Compound; Space group; Case; Method; Remark; Magnetic moment per atom [Bohr magnetons per atom]
VFeAs₂; #26; spins up-up-down-down; TM; -; 0.00
Sc₂MnAgC; #123; -; HSE03; not the ground state; 0.61
NiCu₅Al₄; #156; -; r²SCAN+rVV10; -; 0.06
LuFeC2; P4/nmm; -; PBEsol+SOC; doubtful: the result may owe much to the strain of another method's geometry; 0.36